DFT results

We ran ωB97M-V/SMD//B3LYP-D4 on NH2O⁻-induced Si–C bond scission in Si(OSiH3)3–CH3 (low-k OSG cluster model) in aqueous solution (3 further explicit waters, etchant at 1 mol/L, associative path) (remark: this method missed its lab check; B3LYP-D4 and ωB97M-V disagree, so the saddle may be misplaced) and found that its gas-phase electronic component of the free-energy barrier at 25 °C is -0.9 kJ/mol, its continuum solvation contribution to ΔG‡ at 25 °C is 46.1 kJ/mol, its ZPE correction to the activation free energy at 25 °C is 9.3 kJ/mol, its thermal enthalpy correction to ΔG‡ (excluding ZPE) at 25 °C is -6.0 kJ/mol and its entropic barrier −TΔS‡ at 25 °C is 73.1 kJ/mol. When one Pd atom on free-standing monolayer h-BN with a four-atom hole (one N and its three neighbours) is calculated with RPBE on r2SCAN+rVV10 geometries (remark: the same calculation in r2SCAN+rVV10 missed its lab check; the top is a crossing of two electronic states), the saddle-point energy for permeation relative to the free atom is -3.70 eV and the energy at the top of the pass-through path measured from the adatom state on the pristine monolayer is -3.22 eV. We ran r2SCAN+rVV10 on the reaction HfCl2* + F* + HCl(g) → HfCl3* + HF(g) at a top Hf atom (originally bonded to 5 F and 1 O) on amorphous HfO2 with 6.7 F per nm² (1.19 nm² cell) (remark: not checked against measurements; a state may be metastable; one patch of a glass that a learned potential made; the surface is metastable, as it has a lower form) and found that its reaction energy of ligand uptake is 0.30 eV. When dissociative ionization of gaseous FeI2(CO) into FeI(CO) + I⁺ + 2 e⁻ by electron impact is calculated with CCSD(T)//ωB97X-D3(BJ) (remark: not checked against measurements; includes a large, rough spin-orbit shift), the thermochemical threshold at 0 K is 12.48 eV. We ran PBE0-D3(BJ) on the gas-phase reaction GaH2I → GaHI + H and found that its interatomic distance from gallium to the hydrogen atom of the leaving ligand in the reactant is 1.543 Å, its total WMBO to the leaving ligand is 0.92, its relaxed force constant of the dissociating bond is 238 N/m, its atoms-in-molecules (AIM) charge on the leaving ligand in the reactant is -0.35 e and its electronic dissociation energy to unrelaxed fragments is 324 kJ/mol. We ran rev-vdW-DF2 on AlH(CH3)2 adsorbed on Al-terminated θ-CuAl2(001) precovered with 15.7 Al per nm² (1.46 nm² cell) (remark: this method missed its lab check on clean surfaces) and found that its adsorption energy ΔE_ads (exothermic negative) is -1.39 eV and its change in adsorption energy relative to the clean surface (positive = weaker binding) is 0.15 eV. When an O atom (neighbours Ga at 1.84 Å (which has 4 O), Ga at 1.89 Å (3 O), Zn at 2.02 Å (4 O); 2.66 Å from the defect) at an O vacancy (charge +1; the missing O was bonded to 1 In and 2 Ga; nearest metals Ga at 1.6 Å, Ga at 2.8 Å, In at 2.8 Å, In at 2.9 Å and Zn at 3.2 Å) in non-crystalline In–Ga–Zn oxide with [In]:[Ga]:[Zn] = 1:2:1 is calculated with HSE06 on r2SCAN geometries (remark: a learned potential made the glass; this form is never the stable one in HSE06), the s-projected atomic spin population (PAW sphere) is 0.008 electrons and the p-projected spin density integrated over the atomic PAW sphere is 0.058 electrons. We ran LAK + Boltzmann transport with a constant mean free path on LaRhSi3 (I4mm) (r2SCAN structure) (remark: the same calculation in r2SCAN missed its lab check) and found that its Hall carrier density at 295 K from the absolute value of the average Hall coefficient is 6.10 ×10²² cm⁻³ and its μ_Hall/ℓ (T = 295 K, MFP ℓ in nm) is 0.597 cm²/(V s). We ran ωB97M-V/SMD//B3LYP-D4 on the aqueous cleavage of the Si-O bond of Si(CH3)(OH)2-OSiH3 (a cluster model of a low-k organosilicate) by F⁻ (3 further explicit waters, etchant at 1 mol/L, associative path) (remark: this method missed its lab check) and found that its Gibbs free energy of the reactant complex relative to the separated reactants at 25 °C is 19.3 kJ/mol, its first transition-state free energy referenced to the reactants at infinite separation (silicon–fluorine bond formation, 25 °C) is 58.7 kJ/mol, its relative Gibbs energy of the intermediate adduct (25 °C, separated reactants taken as zero) is 41.8 kJ/mol, its Gibbs energy at 25 °C of the second transition state, where the silicon–oxygen bond breaks, referenced to infinitely separated reactants is 64.0 kJ/mol and its Gibbs energy ΔG of the post-reactive complex relative to the reactants at infinite separation (25 °C) is 34.3 kJ/mol. When gaseous W(CO)4(N2)⁺ (doublet, cation of: tetracarbonyl(dinitrogen)tungsten) is calculated with ωB97X-D3(BJ), the Hirshfeld partial charge on tungsten is 0.37 e, the least positive Hirshfeld partial charge among the CO ligands is 0.09 e, the highest Hirshfeld charge on any carbonyl ligand is 0.12 e, the Hirshfeld charge on the dinitrogen ligand is 0.20 e, the Hirshfeld spin on W is 0.68 and the lowest CO ligand spin population (Hirshfeld) is 0.02. When the electron-induced dipolar dissociation of gaseous NbF3Cl2 into F⁻ and NbF2Cl2⁺ is calculated with r2SCAN-D4//ωB97X-D3(BJ) (remark: not checked against measurements), the thermochemical threshold at 0 K is 9.65 eV. When the CN adlayer on the N-terminated ε-TaN(10-11) surface (1.12 nm² cell) is calculated with RPBE//rev-vdW-DF2 (remark: not checked against measurements), the integral formation energy per adsorbate at 0.9 nm⁻² coverage, vs. CH4(g), NH3(g) and H2(g) is 1.50 eV, the integral formation energy per adsorbate at 1.8 nm⁻² coverage, vs. CH4(g), NH3(g) and H2(g) is 1.53 eV, the integral formation energy per adsorbate at 3.6 nm⁻² coverage, vs. CH4(g), NH3(g) and H2(g) is 1.78 eV, the integral formation energy per adsorbate at 4.5 nm⁻² coverage, vs. CH4(g), NH3(g) and H2(g) is 1.99 eV, the integral formation energy per adsorbate at 5.4 nm⁻² coverage, vs. CH4(g), NH3(g) and H2(g) is 2.19 eV and the integral formation energy per adsorbate at 7.1 nm⁻² coverage, vs. CH4(g), NH3(g) and H2(g) is 2.57 eV. We ran HSE on an interstitial zinc atom in α-Si3N4 (remark: the guest may have taken a host atom's site) and found that its shortest Zn–N separation, defect charge -3 is 1.92 Å and its shortest Zn–N separation, defect charge -4 is 1.96 Å. When a surface O atom (bonded to Si, and to Mo of the adsorbate; 0.3 Å below the adsorbate-free surface's top heavy atom) beside the adsorbed product of the step O-MoCl4* + BEt3 → O-MoEtCl3* + BEt2Cl (earlier: MoCl5 binds at O-H and loses Cl as HCl) on silanol-terminated SiO2 (α-cristobalite, (101) face) with 4.9 single ≡Si–OH sites per nm² (coverage 0.61 per nm²) is calculated with r2SCAN+rVV10 (remark: the product may have lower forms), the oxygen–silicon bond length is 1.65 Å and the surface–adsorbate O–Mo bond length is 1.81 Å. When the gas-phase ion-pair formation e⁻ + ZnEtPh → ZnPh⁻ + C2H5⁺ + e⁻ is calculated with ωB97M-V//ωB97X-D3(BJ) (remark: not checked against measurements), the thermochemical threshold at 0 K is 9.70 eV. We ran PBE0-D3(BJ)//ωB97X-D3(BJ) on gaseous VCl3(NMe2)⁺ (singlet, cation of: trichloro(dimethylamido)vanadium) and found that its singlet–triplet splitting ΔE_ST (triplet minus singlet, no ZPE) is 0.51 eV. When a Ga atom (neighbours O at 1.87, 1.90, 1.93, 1.97 and 2.18 Å; nearest metal In at 2.94 Å; 2.25 Å from the defect) at interstitial H (charge +1; as a hydroxyl; nearest metals Ga at 2.3 Å, Zn at 2.4 Å, Zn at 2.5 Å, Zn at 2.6 Å and In at 3.1 Å) in non-crystalline In–Ga–Zn oxide with [In]:[Ga]:[Zn] = 1:1:2 is calculated with HSE06 ΔSCF on r2SCAN geometries (remark: not checked against measurements; a learned potential made the glass; without the cell's charged background, about 0.2 eV higher per unit of positive charge), the Ga 2p chemical shift in binding energy, referenced to the average of all Ga sites in the defect-free film is 0.19 eV. We ran ωB97M-V//r2SCAN+rVV10 on the reaction AsH3(g) + Cl* → AsH2* + HCl(g) (exchange with a surface group; the molecule's H atom bonds to the surface group's Cl atom, and the rest of the molecule stays on the surface) at a surface In atom on otherwise clean mixed-dimer InP(001)-(2×4) surface (a neighbouring P bears H, 2.77 nm² cell) (remark: not checked against measurements) and found that its adsorption energy before reaction (negative if bound) is -0.52 eV, its E(separated products) − E(separated reactants) is 0.63 eV, its E_rxn with the gaseous product still adsorbed, relative to the separated reactants is 0.36 eV and its E_des (product) is 0.27 eV. When an H atom (neighbours Ga at 1.66 Å (which has 4 O), In at 2.31 Å (4 O); nearest O at 2.62 and 2.62 Å) at an O vacancy holding one H (charge +1; as H on metal; the missing O was bonded to 2 In and 1 Ga; nearest metals Ga at 1.9 Å, In at 2.3 Å, In at 2.6 Å, Zn at 2.8 Å and In at 3.1 Å) in a-InGaZnO4 model prepared by cooling at 270 K/ps is calculated with HSE06 on r2SCAN geometries (remark: such values missed their lab check, which had only other elements; a learned potential made the glass), the ²H QCC (C_Q) is 0.057 MHz and the asymmetry parameter of the nuclear quadrupole interaction is 0.14. We ran r²SCAN on an O vacancy near the interface of monoclinic HfO2(001) on amorphous SiO2 (3.5 Å into the monoclinic HfO2 from interface 2, at a site bonded to 3 Hf) (remark: one site in one model; a nearby site is lower; a lower state of another sort isn't counted; the same calculation in HSE06 missed its lab check) and found that its thermodynamic transition level ε(+1/0) referenced to the valence band maximum of monoclinic HfO2 is 3.33 eV. When the uncharged aqueous species [Ca(OH)2(H2O)6] (distorted dodecahedral, singlet) is calculated with B3LYP-D4/C-PCM with no outer waters, the Ca–O_OH distance is 2.390 Å, the r_min(Ca–O_water) is 2.427 Å and the longest Ca–OH2 bond length is 2.595 Å. When the gas-phase reaction SiMe(NH2)3 → Si(NH2)3 + Me is calculated with a collision-limit estimate on PBE0-D3(BJ) (remark: not checked against measurements), the log10(k∞,max/s⁻¹) at 200 °C is -23.0, the log10(k∞,max/s⁻¹) at 300 °C is -15.8 and the log10(k∞,max/s⁻¹) at 400 °C is -10.7. When the gas-phase dissociative electron attachment e⁻ + RuOCl4 → RuCl4 + O⁻ is calculated with CCSD(T)//ωB97X-D3(BJ) (remark: not checked against measurements; some of this molecule's thresholds have a large triples correction; a ground state's spin is unsure), the thermochemical threshold at 0 K is 2.10 eV. When one Ne atom in borophosphosilicate glass with three B and two P to 14 Si (modelled as Si28B6P4O75) (at one cell's bottleneck, in a ring of 5 Si, 1 B, 1 P and 7 O atoms, centred 2.04 Å from the nearest atom of the undisturbed glass, closest contact Ne to O 2.45 Å) is calculated with r2SCAN+rVV10 (remark: the glass is a bond-switching model; the top is approximate, as no saddle converged), the hop length is 5.1 Å, the maximum net displacement of a glass atom in the jump over the barrier is 0.2 Å, the E_TS − E(shallower site) for that single hop at coarser settings is 0.26 eV and the energy barrier for that single jump from its lower-energy side at coarser settings is 0.36 eV. We ran r2SCAN+rVV10 on vacancy-compensated La-doped Pca2₁ Hf0.5Zr0.5O2, La on 6.25% of cation sites and vacancies on 1.56% of O sites ((111) film at +3% biaxial strain, one quasi-random Hf15Zr15La2O63 cell, uniform polarization reversal with oxygen crossing the cation planes, through Pbcm) and found that its volume per cation site at the transition state is 34.78 Å^3 and its calculated band-gap energy (at the transition state) is 4.09 eV. We ran optB88-vdW//r2SCAN+rVV10 on the reaction [C5H9O2]* + HfCp(NMe2)3 → NMe2* + [C5H9O2]Hf(C5H5)(NMe2)2* (HfCp(NMe2)3 = (cyclopentadienyl)tris(dimethylamido)hafnium) at a full inhibitor layer of pivalic acid (bound by tBuCOOH → C5H9O2* + ½ H2; 3.4 per nm²), less one molecule per cell, on clean Cu(111) (1.48 nm² cell) (remark: not checked against measurements; a product has no bond to the surface, and might desorb) and found that its energy change of reaction from isolated reactants to adsorbed products is -1.33 eV. We ran r²SCAN on the Σ17 [1-10](223) STGB of an fcc aluminum bicrystal (remark: not checked against measurements) and found that its separation energy is 1.54 J/m². We ran HISS on a missing nitrogen atom near the interface of Al0.25Ga0.75N coherently grown on GaN(0001) (6.0 Å into the Al0.25Ga0.75N from interface 1, the Ga face, (0001), of GaN against Al0.25Ga0.75N, at a site bonded to 1 Al + 3 Ga) (remark: one site in one model; shallow levels aren't counted) and found that its thermodynamically stable charge state for E_F at the GaN valence band maximum is 3 e and its stable charge state at the CBM of GaN is -1 e. We ran ωB97M-V/C-PCM//B3LYP-D4 on the aqueous oxidation of the Si-H bond of Si(OSiH3)3-H (a cluster model of silicon's native oxide) by HOCl (3 further explicit waters, etchant at 1 mol/L, multistep oxidation) (remark: this method missed its lab check; in ωB97M-V/SMD it lies below a neighboring minimum, so is no barrier from that side) and found that its free energy of TS1 (Si–O formation with H transfer) relative to the isolated reactants at 25 °C is 72.1 kJ/mol. We ran GGA-PBEsol on B-doped layered hexagonal Ga0.75Sc0.25N (8.33% of cation sites, layers held flat) (stress-free, one quasi-random Ga32Sc12B4N48 cell) (remark: not checked against measurements) and found that its energy difference from the wurtzite phase, E − E_wurtzite is 237.0 meV per formula unit. We ran r2SCAN+rVV10 on a gain peak (mostly the Ge-H stretch of GeH bonded to Ge and two Si) in the infrared difference spectrum (after less before, reacting groups only, field normal to the surface, 20 cm-1 line width) of the step GeH4(g) → GeH3* + H* (at the two atoms of one dimer (bare Ge and bare Ge)) on Si (001) (2×1 phase, H-capped elsewhere) (2.4 nm² cell) (remark: not checked against measurements; this method's intensities are noisy on Si and Ge, and weak ones by twofold or more; the product may have lower forms) and found that its IR intensity gain per cell, expressed as a single line of equal peak height is 21 km/mol. We ran B2GP-PLYP-D3(BJ)//ωB97X-D3(BJ) on the electron-induced dipolar dissociation of gaseous SnFI3 into F⁻ and SnI3⁺ (remark: not checked against measurements) and found that its thermochemical threshold at 0 K is 8.67 eV.